{"compound": "MgIr3O8", "space_group": "Cmmm", "method": "r²SCAN", "formation energy from the elements [eV per atom]": -1.3}
{"compound": "Sc₆Mg₂Zn", "space_group": "I4/mmm, tetragonal", "method": "LDA", "formation energy from the elements [eV per atom]": -0.1}
{"compound": "Li3Pd", "space_group": "Fm-3m", "method": "r²SCAN", "formation energy from the elements [eV per atom]": -0.3}
{"compound": "Na₂LiMgB₆C₆", "space_group": "P312, trigonal", "method": "GGA-PBEsol", "formation energy from the elements [eV per atom]": -0.1}